{"compound": "trigonal Cu2NBr", "space_group": "P3m1, no. 156", "method": "DFT (PBE)", "E_f [eV/atom]": 0.43}
{"compound": "monoclinic ordered Ga0.5Sc0.5N", "space_group": "C2/m, no. 12", "method": "DFT (PBE)", "E_f [eV/atom]": -0.91}